First-principles data

[PBE+D3(BJ)] trigonal ordered MgCl1.5Br0.5 (space group P3m1, trigonal): enthalpy of formation = -1.93 eV/atom
[DFT-r2SCAN] tetragonal lead bismuth telluride (PbBi2Te4) (space group I-4m2, tetragonal), at 1.5 GPa: V/N = 35.2 Å^3/atom